Computed values

## OH-terminated amorphous SiO2 (4.1 OH nm⁻²), H2O adsorbed on a full inhibitor layer of HCOOH (bound by HCOOH + OH* → CHO2* + H2O; 4.1 per nm²), 1.45 nm² cell
transition-state theory on ωB97M-V//r²SCAN+rVV10 results
remark: r2SCAN+rVV10 missed its lab check on layers' densities and losses; one patch of a glass that a learned potential made; the reference surface relaxed to a lower form; the slab has a lower form
Arrhenius desorption activation energy of the intact molecule at 250 °C: 0.42 eV
log10 of the molecular desorption rate constant in s⁻¹ at 150 °C: 9.8
log10 of the molecular desorption rate constant in s⁻¹ at 250 °C: 10.8
log10 of the molecular desorption rate constant in s⁻¹ at 350 °C: 11.5
log10 of the molecular desorption rate constant in s⁻¹ at 450 °C: 11.9

## OH-terminated amorphous TiO2 (4.1 OH nm⁻²), bis(ethylcyclopentadienyl)ruthenium adsorbed on a full inhibitor layer of butanethiol (bound by BuSH + OH* → C4H9S* + H2O; 2.7 per nm²), 1.46 nm² cell
transition-state theory on HSE06-D3(BJ)//r²SCAN+rVV10 results
remark: not checked against measurements; one patch of a glass that a learned potential made; with estimated vibrations
Arrhenius desorption activation energy of the intact molecule at 250 °C: 0.82 eV
log10 of the molecular desorption rate constant in s⁻¹ at 150 °C: 8.5
log10 of the molecular desorption rate constant in s⁻¹ at 250 °C: 10.3
log10 of the molecular desorption rate constant in s⁻¹ at 350 °C: 11.6

## bare (110) face of tungsten, HfI4 adsorbed on a full inhibitor layer of trimethoxy(propyl)silane (bound by Si(nPr)(OMe)3 → SiC5H13O2* + CH2O* + ½ H2; 2.0 per nm²), less one molecule per cell,, 1.48 nm² cell
transition-state theory on r²SCAN+rVV10 results
remark: not checked against measurements; the reference layer relaxed to a lower form; with estimated vibrations
Arrhenius desorption activation energy of the intact molecule at 250 °C: 4.57 eV
log10 of the frequency factor for molecular desorption in s⁻¹ at 250 °C: 18.8
log10 of the molecular desorption rate constant in s⁻¹ at 150 °C: -35.6
log10 of the molecular desorption rate constant in s⁻¹ at 250 °C: -25.2
log10 of the molecular desorption rate constant in s⁻¹ at 350 °C: -18.2

## bare (0001) face of ruthenium, (cyclopentadienyl)tris(dimethylamido)hafnium adsorbed on a full inhibitor layer of bis(dimethylamino)dimethylsilane (bound by SiMe2(NMe2)2 → SiC6H17N2* + ½ H2; 1.9 per nm²), 1.57 nm² cell
transition-state theory on r²SCAN+rVV10 results
remark: not checked against measurements; with estimated vibrations
Arrhenius desorption activation energy of the intact molecule at 250 °C: 0.68 eV
log10 of the frequency factor for molecular desorption in s⁻¹ at 250 °C: 19.1
log10 of the molecular desorption rate constant in s⁻¹ at 150 °C: 10.9
log10 of the molecular desorption rate constant in s⁻¹ at 250 °C: 12.5